* MgZnO2 (Pmc21) with Mo on 3.12% of the Zn sites (6.6×10²⁰ cm⁻³), ordered alloy, periodic array of neutral dopants, at the undoped r2SCAN lattice, site symmetry 1, no spin-orbit coupling: LAK on r2SCAN geometries (remark: not checked against measurements; another form is close in energy, and other methods may prefer it) calculated mean energy of the second-lowest majority-spin in-gap impurity band relative to the VBM 2.56 eV, calculated lower edge of the second-lowest majority-spin in-gap impurity band relative to the valence band maximum 2.53 eV, calculated upper band edge of the second-lowest majority-spin defect band in the gap, relative to the valence band top 2.57 eV, filling of the second-lowest majority-spin dopant-induced band in the gap 100 %, percentage of the second-lowest majority-spin gap impurity band residing on the Mo atom 69 %, projection of the second-lowest majority-spin in-gap impurity band onto the atoms adjacent to Mo 22 %
* HfS₂ (P-3m1) with Nb replacing 11.1% of the Hf atoms, i.e. 1.7×10²¹ Nb atoms per cm³, non-SOC calculation, bulk layered phase, ordered array of charge-neutral dopants, undoped lattice constants from r2SCAN+rVV10: HSE06 on r2SCAN+rVV10 geometries (remark: not checked against measurements; its carriers are neither clearly free nor bound) calculated mean energy of the second-lowest majority-spin in-gap impurity band relative to the VBM 1.36 eV, calculated lower edge of the second-lowest majority-spin in-gap impurity band relative to the valence band maximum 1.00 eV, calculated upper band edge of the second-lowest majority-spin defect band in the gap, relative to the valence band top 1.51 eV, filling of the second-lowest majority-spin dopant-induced band in the gap 25 %, percentage of the second-lowest majority-spin gap impurity band residing on the Nb atom 63 %, projection of the second-lowest majority-spin in-gap impurity band onto the atoms adjacent to Nb 19 %